Computed values

r²SCAN+rVV10 on r²SCAN geometries predicts that one impact of a neutral 5 eV F atom on rearranged amorphous SiO2 with F (incident along the normal, on a line that passes 0.56 Å from F 1.4 Å below the top and 0.92 Å from Si 2.3 Å below the top, slab at 0 K) (remark: not checked against measurements; one trajectory, not a mean; a learned potential made the glass) has a long-term energy change, relaxed F-bearing slab and sputtered species at rest, relative to the intact slab plus the free F projectile of -0.71 eV. RPBE on r²SCAN geometries predicts that one impact of a neutral 35 eV Ar atom on GaN(0001) with 75% of a monolayer of Cl, counted per top Ga atom (incident along the normal, on a line that passes 1.42 Å from Cl 1.8 Å above the top and 0.16 Å from Ga 0.1 Å below the top, slab at 0 K) (remark: not checked against measurements; one trajectory, not a mean) has a post-impact energy of the relaxed slab and all species leaving it, kinetic energy excluded, with respect to the original slab and the isolated projectile of 2.56 eV. PBEsol on r²SCAN geometries gives one impact of a neutral 50 eV Ar atom on dimerized Si(100) (2×1) with a single Cl chemisorbed on every dimer atom (incident along the normal, aimed at a point 0.1 Å from the highest atom, which is Cl, on a line that passes 0.10 Å from Cl 1.9 Å above the top and 0.67 Å from Si at the top, slab at 0 K) (remark: not checked against measurements; not converged with the k-mesh; one trajectory, not a mean) a post-impact energy of the relaxed slab and all species leaving it, kinetic energy excluded, with respect to the original slab and the isolated projectile of 8.72 eV. r²SCAN+rVV10 on r²SCAN geometries gives one impact of a neutral 75 eV Ar atom on single MoS2 sheet (incident along the normal, aimed at a point 0.1 Å from the highest atom, which is S, on a line that passes 0.10 Å from S at the top and 1.73 Å from Mo 1.6 Å below the top, slab at 0 K) (remark: not checked against measurements; a longer run might end differently; one trajectory, not a mean) a post-impact energy of the relaxed slab and all species leaving it, kinetic energy excluded, with respect to the original slab and the isolated projectile of 6.04 eV.